DFT results

crystal; case; functional; remark; log10 uptake-rate ratio, Cu(111) over SiOCH, at 150 °C (lower bound); log10 uptake-rate ratio, Cu(111) over SiOCH, at 250 °C (lower bound); log10 uptake-rate ratio, Cu(111) over SiOCH, at 350 °C (lower bound); upper limit of the log10 uptake-rate ratio Cu(111)/SiOCH at 150 °C; upper limit of the log10 uptake-rate ratio Cu(111)/SiOCH at 250 °C; upper limit of the log10 uptake-rate ratio Cu(111)/SiOCH at 350 °C
clean Cu(111) vs. methylated amorphous SiO₂ as a proxy for SiOCH, with Si-CH₃ and OH densities of 2.8 and 1.4 nm⁻²; "initial uptake of bis(ethylcyclopentadienyl)ruthenium after the inhibitor (diethylamino)trimethylsilane (100 Pa; a full layer wherever it stays), under 10 Pa of precursor"; transition-state theory on optB88-vdW//r2SCAN+rVV10 (no better than guessing on published processes); "r2SCAN+rVV10 missed its lab check on sticking probabilities; first steps on ideal surfaces, not a film's selectivity; one patch of a glass that a learned potential made; the limits are for a further step that takes 1 s or no time; the slab may have a lower form; this approach missed its lab check on selectivity; uptake on Cu(111) may be too high"; 18.2; 13.8; 11.3; 23.2; 17.2; 14.1